[DFT (r2SCAN)] lead cadmium oxide PbCd2O4 (Pbam): formation enthalpy = -1.18 eV atom⁻¹
[DFT (r2SCAN)] Ti4Ni11Pt (C2/m): magnetic moment = 0.00 μB/atom
[r2SCAN+rVV10] calcium cobalt oxide CaCo2O4 (P2/m), (111) face, no spin: E_vac − E_VBM = 3.83 eV
[DFT (r2SCAN)] Sr6Pb2O (Fm-3m): bulk modulus K = 32 GPa
[hybrid DFT (HSE06)] Al8C3N4 (R3m): calculated band gap = 1.13 eV
[r2SCAN+rVV10] MgSb2Te4 (Fd-3m): formation enthalpy = -0.30 eV atom⁻¹
[hybrid DFT (HSE06)] KNaAl2Te2S2 (P42_12): calculated min. direct gap = 3.02 eV, calculated band gap in the presence of spin-orbit coupling = 2.86 eV
[an estimate of Ce³⁺'s light (r2SCAN+U ΔSCF and a learned potential's force constants)] CaSnN2 (R-3m): estimated Stokes shift of the Ce³⁺ emission = 0.26 eV, estimated spectral width of each of the two luminescence bands of trivalent cerium at 300 K = 223 meV
[r2SCAN, against HSE06's band edges] MgCdTe2 (R3m), interstitial H: donor transition level below the conduction band minimum = 1.04 eV, acceptor ionization energy = 1.12 eV, distance of the deepest charge transition level from the closer band edge = 1.04 eV, E_f(H_i⁺, EF = E_VBM) = 0.98 eV
[DFT (r2SCAN)] RhPd4In4Ga intermetallic (R3m), (11-20) face (remark: on (11−20), nearest to Rh): kinetic barrier to dissociative adsorption of H2 gas with the r2SCAN meta-GGA = 0.16 eV
[DFT (r2SCAN)] tantalum silicide Ta5Si8 (P4/mbm): magnetic moment = 0.00 μB/atom
[r2SCAN+U+rVV10] copper tantalum oxide Cu2TaO4 (P-1): ρ_calc = 7.84 g/cm3